crystal	system	theory	remark	reaction energy (each species adsorbed separately) [eV]
reaction Ru(C6H6)(chd)* + O* → Ru(cyclo[CCHCHCHCHCH])(chd)* + OH* on Ru(10-11)	chd: 1,3-cyclohexadiene	r2SCAN+rVV10//rev-vdW-DF2	this method puts whole depositions too far uphill; an adsorbate's ring lies on the surface, and has nearly left its metal	-2.83